According to SCAN+rVV10, Al₃Pt₂Co₃ (R3̄m, #166) has a calculated electronic band gap of 0.00 eV. At the optPBE-vdW level, TlSe-type In₀.₅Ga₀.₅Se ((001) in-plane biaxial strain of +1.2%) (remark: doubtful: the gap is so narrow that the bands may be crossed or inverted) shows a calculated electronic band gap of 0.08 eV. According to r²SCAN+rVV10, Mo2ZrSe5Te (P3m1) (on the lattice of Hf2ZrSe5Te) has a calculated electronic band gap of 0.00 eV. According to LC-ωPBE, ordered Ga₀.₂Al₀.₈As₀.₈Sb₀.₂ (Imm2, #44) ((001) in-plane biaxial strain of -0.75%) (remark: doubtful: the k-mesh, or the interpolation on it, may be too coarse) has a calculated electronic band gap of 7.32 eV. According to hybrid DFT (HSE06), Sn₂Ge₅Se₇ (R3̄m, #166) (+3% biaxial (0001) strain at constant perpendicular cell length) has a calculated electronic band gap of 0.00 eV. According to hybrid DFT (HSE06), ScGaInBN4 (Pm) has a calculated electronic band gap of 2.48 eV. According to TASK, wurtzite indium(III) nitride has a calculated electronic band gap of 0.54 eV. Experiment gives it a band gap of 0.7 eV (approximate). At the DFT-PBEsol level, Ba2InTe4 (P21/m) (+3% biaxial strain in the (001) plane) shows a calculated electronic band gap of 0.00 eV. At the hybrid DFT (HSE06) level, Hf3SiO8 (I-42m) shows a calculated electronic band gap of 6.30 eV. According to hybrid DFT (HSE06), VTa₂ (I4/mmm, #139) has a calculated electronic band gap of 0.00 eV. At the TPSS level, Zn₄NbTi (F4̄3m, #216) ((001) in-plane biaxial strain of -4.5%) shows a calculated electronic band gap of 0.00 eV. At the HISS level, tellurium (Pm3̄m, #221) shows a calculated electronic band gap of 0.00 eV. In experiments on Te (hexagonal, P3121), the band gap is 0.33 eV. At the HSE06+D3 level, Sc2Sb2Se3Te3 (Pm) (at 1 GPa) shows a calculated electronic band gap of 0.63 eV. According to HSE12, Ni₁₂PtFeCo₄ (P1̄, #2) (uniaxial [100] strain of +1%) has a calculated electronic band gap of 0.00 eV. According to DFT (r2SCAN), Ni₄CoFe (Pmmm, #47) has a calculated electronic band gap of 0.00 eV. At the DFT-PBEsol level, tantalum diarsenide (C2/m, #12) ((001) in-plane biaxial strain of +2%) shows a calculated electronic band gap of 0.00 eV. At the HSE06+D3 level, C₁₆H₁₀ZnN₄O₂ (P1̄, #2) (uniaxial [100] strain of -1.2%) shows a calculated electronic band gap of 3.47 eV. According to DFT (LDA), Ag₄YBa (F4̄3m, #216) has a calculated electronic band gap of 0.00 eV. According to RS-DDH, stannous oxalate (C2/c, #15) has a calculated electronic band gap of 4.61 eV. At the hybrid DFT (HSE06) level, n = 2 Ruddlesden–Popper Ti₂Sr₃O₇ ((110) in-plane biaxial strain of -3%) shows a calculated electronic band gap of 3.39 eV. In the lab, unstrained Ti2Sr3O7 (layered perovskite, I4/mmm) shows a band gap of 3.2 eV. According to HSE06@PBE, ordered In₀.₆₂₅Ga₀.₃₇₅Te (P3m1, #156) has a calculated electronic band gap of 0.83 eV. According to M11, ScY₂La₃O₉ (P3m1, #156) has a calculated electronic band gap of 10.11 eV. According to GW (G₀W₀@HSE06), In₅LiS₄Se₄ (P4̄2m, #111) (+2% strain along the [110] axis, no transverse cell relaxation) has a calculated electronic band gap of 2.43 eV. At the CAM-B3LYP level, C₆H₁₆ClN (P31c, #159) (under 0.5 GPa) shows a calculated electronic band gap of 10.29 eV.